Calculated properties

EuCd(OH)2Cl2 in P3m1; r2SCAN; Re ε<sub>r</sub> at 633 nm wavelength 3.8; absorptive part ε<sub>2</sub> of the complex permittivity for 633 nm light 0.48
HoPdSn in Pnma; r2SCAN; Re ε<sub>r</sub> at 633 nm wavelength 0.14; absorptive part ε<sub>2</sub> of the complex permittivity for 633 nm light 14
AgAs<sub>2</sub>NiSr<sub>2</sub> in P-6m2; r2SCAN; Re ε<sub>r</sub> at 633 nm wavelength 8.5; absorptive part ε<sub>2</sub> of the complex permittivity for 633 nm light 6.7
Co<sub>2</sub>EuGa<sub>3</sub> in Cmcm; r2SCAN; Re ε<sub>r</sub> at 633 nm wavelength 3.8; absorptive part ε<sub>2</sub> of the complex permittivity for 633 nm light 20
Ge<sub>7</sub>Ru<sub>3</sub> in Im-3m; r2SCAN; Re ε<sub>r</sub> at 633 nm wavelength 6.8; absorptive part ε<sub>2</sub> of the complex permittivity for 633 nm light 10
VCrFeGe in F-43m; r2SCAN; Re ε<sub>r</sub> at 633 nm wavelength 31; absorptive part ε<sub>2</sub> of the complex permittivity for 633 nm light 28
AgPdPtZn in P4mm; r2SCAN; Re ε<sub>r</sub> at 633 nm wavelength -6.4; absorptive part ε<sub>2</sub> of the complex permittivity for 633 nm light 16
MoVW in Cm; r2SCAN; Re ε<sub>r</sub> at 633 nm wavelength -0.56; absorptive part ε<sub>2</sub> of the complex permittivity for 633 nm light 26
SrPd2Zn2 in I4/mmm; r2SCAN; Re ε<sub>r</sub> at 633 nm wavelength -10; absorptive part ε<sub>2</sub> of the complex permittivity for 633 nm light 9.7
Cu<sub>2</sub>ZnZr in F-43m; r2SCAN; Re ε<sub>r</sub> at 633 nm wavelength -1.3; absorptive part ε<sub>2</sub> of the complex permittivity for 633 nm light 14
Ge<sub>2</sub>LaLiMg<sub>2</sub> in P-3m1; r2SCAN; Re ε<sub>r</sub> at 633 nm wavelength 12; absorptive part ε<sub>2</sub> of the complex permittivity for 633 nm light 18
Ca<sub>2</sub>Ge<sub>2</sub>IrRu in Ibam; r2SCAN; Re ε<sub>r</sub> at 633 nm wavelength 3.5; absorptive part ε<sub>2</sub> of the complex permittivity for 633 nm light 17